With r2SCAN meta-GGA, we obtain for the ordered In0.25Ga0.75Sb(010) surface [No. 31] a surface energy of 0.44 J/m2.

With r2SCAN meta-GGA, we obtain for the Zn4PS2Br(102) surface [No. 121] a surface energy of 0.53 J/m2.